Calculations on V3CoNi4 [I4/mmm] with r²SCAN+SOC yield an orbital moments (spins along c, Ni) of 0.017 μB. With r²SCAN+SOC, we obtain for MgMnB4 [Cmmm, no. 65] an orbital moments (spins along c, Mn) of 0.022 μB. Calculations on Hf3NbFe2 [P4/mmm] with r²SCAN+SOC yield an orbital moments (spins along c, Nb) of -0.011 μB, an orbital moments (spins along [110], Nb) of -0.013 μB and an orbital moments (spins along [110], Fe) of 0.017 μB. Calculations on Y2CoRu [Fm-3m, no. 225] with r²SCAN+SOC yield an orbital moments (spins along [1 1 −1], Y) of -0.002 μB and an orbital moments (spins along [1 −1 0], Y) of -0.004 μB. With r²SCAN+SOC, we obtain for LiBi2MnO6 [R3] an orbital moments (spins along c, Mn) of -0.017 μB and an orbital moments (spins along a, Mn) of -0.018 μB. Calculations on LaFe8Si5 [I4/mcm, no. 140] with r²SCAN+SOC yield an orbital moments (spins along c, La) of -0.016 μB and an orbital moments (spins along a, La) of -0.016 μB. With r²SCAN+SOC, we obtain for CrNi3Rh12 [P4/mmm] an orbital moments (spins along c, Cr) of 0.013 μB and an orbital moments (spins along [110], Cr) of 0.012 μB. Calculations on PbPdIrO6 [P-31c, no. 163] with r²SCAN+SOC yield an orbital moments (spins along c, Ir) of -0.011 μB, an orbital moments (spins along c, O) of 0.014 μB, an orbital moments (spins along [1 −1 0], Ir) of 0.044 μB and an orbital moments (spins along [1 −1 0], O) of 0.011 μB.